Q: What does HSE06 give for Cs2OsO2Br4 (No. 12)?
A: The E_form is -1.24 eV/atom.

Task: estimate the r²SCAN+rVV10 result for Ti2PtPd (No. 65).
Answer: E_form -0.76 eV/atom

Q: What does optPBE-vdW give for TaPtAl (No. 74)?
A: The E_form is -0.64 eV/atom.

Q: What does HSE06 give for Cr2PdNi3P3 (No. 38)?
A: The E_form is -0.60 eV/atom.

Task: estimate the RPA@r²SCAN result for Ti2NbBi (No. 123).
Answer: E_form -0.20 eV/atom

Task: estimate the LAK result for BaRu2C2 (No. 139) (remark: doubtful: it includes the strain energy of another functional's geometry).
Answer: E_form 0.05 eV/atom

Q: What does r²SCAN give for ScZnAlO4 (No. 160)?
A: The E_form is -3.01 eV/atom.

Q: What does PBEsol give for WIrO4 (No. 65)?
A: The E_form is -1.43 eV/atom.

Q: What does HSE06 give for Cd4MgZnSe5Te (No. 8)?
A: The E_form is -0.83 eV/atom.

Q: What does PET-MAD-S 1.6 (machine-learned potential) give for NaClF2 (P63/mmc)?
A: The E_form is -1.73 eV/atom.

Task: estimate the r²SCAN result for Sr2Cu2HfSe5 (No. 12).
Answer: E_form -1.46 eV/atom

Task: estimate the PBEsol result for Ti3Al5 (No. 65).
Answer: E_form -0.40 eV/atom

Q: What does BEEF-vdW give for YTiIr2Al (No. 119)?
A: The E_form is -0.87 eV/atom.

Task: estimate the LDA result for Ni2ZnSb (No. 225).
Answer: E_form -0.15 eV/atom

Q: What does r²SCAN give for SrAu2Zn2 (I4/mmm)?
A: The E_form is -0.56 eV/atom.

Task: estimate the PET-MAD-S 1.6+D3(BJ) (machine-learned potential) result for AuCuGa2TeSe3 (No. 8).
Answer: E_form -0.39 eV/atom

Task: estimate the r²SCAN+SOC result for VNbWC3 (I4mm).
Answer: E_form -0.33 eV/atom

Task: estimate the LDA result for MgSn2HgTe4 (No. 10) (remark: doubtful: it includes the strain energy of another functional's geometry).
Answer: E_form -0.35 eV/atom

Q: What does BLYP give for NiPtF6 (No. 148)?
A: The E_form is -1.66 eV/atom.

Task: estimate the MS0 result for ordered MnAs2.5P1.5 (No. 1).
Answer: E_form -0.16 eV/atom

Q: What does PET-OMAD-S (machine-learned potential) give for Sc6AlSn (P4/mmm)?
A: The E_form is -0.38 eV/atom.

Q: What does LDA give for Cu2SO (Fmmm)?
A: The E_form is -0.44 eV/atom.

Task: estimate the HSE06 result for Zr3Au2Cd (No. 123).
Answer: E_form -0.34 eV/atom

Task: estimate the PET-OMat-S (machine-learned potential) result for WMo2C3 (No. 38).
Answer: E_form -0.20 eV/atom